First-principles data

Within r²SCAN+rVV10 with HSE06 band edges, V_S in Nb₃SBr₇ (space group #156) is found to have a transition level above valence band (+1/0) of 0.48 eV and a transition level below conduction band (+1/0) of 1.12 eV.
Luᵢ in bixbyite lutetium(III) oxide (in the growth that favours it most) was studied in r²SCAN with HSE06 band edges (remark: further charges may be stable), where its formation energy with Fermi level in mid gap equals 0.29 eV.
Within r²SCAN with HSE06 band edges, Oᵢ in GeSe₂O₆ (space group #14) (in the growth that favours it most) (remark: further charges may be stable) is found to have a formation energy with Fermi level at valence band top (charge +1) of 1.47 eV, a formation energy with Fermi level at valence band top (charge 0) of 1.93 eV and a formation energy with Fermi level at valence band top (charge -2) of 9.65 eV.
Within r²SCAN, HfGeS (100) (space group #129) (top layer HfGeS, then HfGeS) is found to have a surface energy of 1.22 J/m².
Within r²SCAN, the (2-21) surface of Na4SnO4 (space group P-1) (ending in NaO (out of Na4SnO4) over Na3SnO3 (out of Na4SnO4) and Na4SnO4) is found to have a filled surface states above valence top of 0.76 eV and a tensile surface stress averaged over directions of -0.3 N/m.
AlK₃Cs₆Sb₄ (101̄2) (space group #194) (top layer a half-occupied layer of Cs, then Sb, 2 K, Cs, 2 Cs, K, Al, 2 Cs, 2 Sb and 2 Sb) was studied in r²SCAN+rVV10, where its surface energy equals 0.29 J/m².
Within r²SCAN, the (100) surface of TiFeP (space group Pnma) (ending in Fe over P) is found to have a work function of 4.12 eV.
InPdCa (001) (space group #62) (top layer Ca, then Pd) was studied in r²SCAN, where its work function equals 3.03 eV.